Calculated properties

Compound & System & Functional & Remark & Electron affinity [eV] \\
\hline
MoSTe & sheet & DFT-r2SCAN & doubtful & 3.5 \\